DFT results

reaction Ir(EtCp)(cod)* → Ir(cyclo[CCH2CH2CHCHCH2CH2CH])(EtCp)* + H* on Ir(211) precovered with 7.7 O per nm², 1.82 nm² cell, cod: 1,5-cyclooctadiene
functional: rev-vdW-DF2
remark: the barrier may be too high, as the path starts above the reactants' lowest state
transition-state C–H bond length for the bond being broken: 1.59 Å
ν‡ (magnitude of the imaginary frequency, fixed slab): 845 cm-1
net Bader charge of the adsorbate at the transition state: 0.56 e
ΔE_ZPE‡ for the forward reaction: -0.22 eV